Calculated properties

Task: estimate the RPBE//rev-vdW-DF2 result for the reaction AlH3(N(CH3)3)* → AlH2(N(CH3)3)* + H* on Ru(0001) (remark: this method puts whole depositions too far uphill).
Answer: reaction energy (each species adsorbed separately) -0.02 eV